DFT results

tetragonal MnCo2Fe9 (space group P4/mmm, No. 123) / HSE03 (remark: doubtful: the cell isn't fully relaxed) / DOS within ~0.4 eV of EF: 0.518 states/eV per atom / near-EF spin polarization: -52.09 % / max. atomic spin moment ms: 3.732 μ_B
rhombohedral Ge3Sc2Se3Te3 (space group R3m, No. 160), at 2 GPa / MS-PBEl / DOS within ~0.4 eV of EF: 0.210 states/eV per atom